Compound & Space group & Case & Method & Result \\
\hline
Ba2NiN2 & I4/mmm & (0 0 1) surface plane, film 18.9 angstroms in thickness & DFT-PBEsol & surface energy per unit area 0.55 J/m2 \\
Mg2CdTeO6 & R3 & neutral missing Te atom, 40-atom simulation cell & PBEsol+SOC & net magnetic moment of the simulation cell (spin only) 6.002 μ_B; highest spin moment of any atom 0.671 μ_B; max. abs. orbital moment on a single atom 0.005 μ_B \\